Computed values

When the (10-11) surface of Ba2La3Si3O12F (space group P63/m) (ending in half a plane of O over half a plane of La, O, half a plane of O and Si, from the bulk band edges) is calculated with r²SCAN, the IP is 5.7 eV.